First-principles data

compound & functional & compression modulus [GPa] \\
\hline
melilite FeO7Si2Sr2 & r²SCAN+U & 93 \\